[AM05] ZrB12 in Fm-3m, #225: density of electronic states g(E) within roughly 0.4 eV on either side of the Fermi level = 0.100 states/eV per atom
[SevenNet-l3i5 (machine-learned potential)] NbZrHf2O8 in Amm2, #38: heat of formation = -3.13 eV per atom
[MACE-MPA-0 (machine-learned potential)] Ir4CuCoO8 in F-43m, #216: mean atomic volume = 11.7 Å³/atom
[PBE+D3(BJ)] Al2Ga6Te3Se3S2 in Pm, at 6 GPa: hole conductivity effective mass (directional harmonic mean) = 0.272 mₑ
[PBEsol] ordered GaP0.6As0.4 in R3m, #160, on the lattice of In5P3As2: mean nearest-neighbour distance = 2.552 Å, Ga-site bond length averaged over the 4 nearest neighbours = 2.582 Å
[PBE+U] V2Mg3O8 in Cmce, #64: mean atomic volume = 11.5 Å³/atom
[PBE+D3(BJ)] ordered PtS0.75Se0.5Te0.75 in P3m1, #156: density of electronic states g(E) within roughly 0.4 eV on either side of the Fermi level = 0.560 states/eV per atom
[PBE] Ga2AlSb3 in Imm2: hole conductivity effective mass (directional harmonic mean) = 0.081 mₑ